Simulation summary

AgPuSnCl6 (P-31c) | r²SCAN+U | energy of formation -1.57 eV per atom
OsOF5 (Pna2_1) | r²SCAN+rVV10 | energy of formation -1.78 eV per atom
Sr2IrInN (P4/mmm) | DFT (r2SCAN) | energy of formation -0.58 eV per atom
MnRh3Ge2 (P6_3/mmc) | DFT (r2SCAN) | energy of formation -0.49 eV per atom
Co5O8 (C2) | r²SCAN+U | energy of formation -1.08 eV per atom
Na2Cu(AsO4)(CO3) (P21/m) | DFT (r2SCAN) | energy of formation -1.47 eV per atom
LiHg2I (Cmcm) | r²SCAN+rVV10 | energy of formation -0.60 eV per atom
CaAuInAl (C2/m) | DFT (r2SCAN) | energy of formation -0.63 eV per atom
KNi2Se3 (R-3m) | DFT (r2SCAN) | energy of formation -0.64 eV per atom
C18H18Cl2N2O2 (P-1) | r²SCAN+rVV10 | energy of formation -0.17 eV per atom
RaGa2As2O7 (R32) | DFT (r2SCAN) | energy of formation -2.00 eV per atom
Ru2FeSi (Fm-3m) | DFT (r2SCAN) | energy of formation -0.46 eV per atom
Sr2CdTcO6 (P-1) | DFT (r2SCAN) | energy of formation -2.21 eV per atom
Na5Np3O12 (P-62m) | r²SCAN+U | energy of formation -2.55 eV per atom
TiCo2Ga5 (I4/mmm) | DFT (r2SCAN) | energy of formation -0.28 eV per atom
Rb2Mn3O4 (C2/c) | r²SCAN+U | energy of formation -1.79 eV per atom
Nb2Zn3Ga (R-3m) | DFT (r2SCAN) | energy of formation -0.30 eV per atom
La6Sb3AsS2 (C2/m) | r²SCAN+rVV10 | energy of formation -1.86 eV per atom
Cs2KTlBr6 (Fm-3m) | r²SCAN+rVV10 | energy of formation -1.47 eV per atom
CaGd2Te4 (P2/m) | r²SCAN+rVV10 | energy of formation -1.71 eV per atom
Mg2Ag3Zn2 (C2/m) | DFT (r2SCAN) | energy of formation -0.11 eV per atom
Na3CeSb3Se8 (R-3m) | r²SCAN+rVV10 | energy of formation -0.93 eV per atom
Tl2CuCdCl6 (I4/m) | r²SCAN+U+rVV10 | energy of formation -1.09 eV per atom
GdY(PO4)2 (I-4m2) | DFT (r2SCAN) | energy of formation -3.27 eV per atom
Cs2KBO3 (C2) | DFT (r2SCAN) | energy of formation -2.05 eV per atom
FePt5Ag2 (I4/mmm) | DFT (r2SCAN) | energy of formation -0.15 eV per atom
PbCu(HF2)F4 (P-1) | DFT (r2SCAN) | energy of formation -1.93 eV per atom
eta-W4Ni2C | DFT (r2SCAN) | energy of formation -0.07 eV per atom
YNiAl11 (C2/m) | DFT (r2SCAN) | energy of formation -0.20 eV per atom
Ti2CrPt (Fm-3m) | DFT (r2SCAN) | energy of formation -0.51 eV per atom
LaBi3O4Cl4 (Amm2) | DFT (r2SCAN) | energy of formation -1.95 eV per atom
Sr2IrSi2 (C2/m) | DFT (r2SCAN) | energy of formation -0.64 eV per atom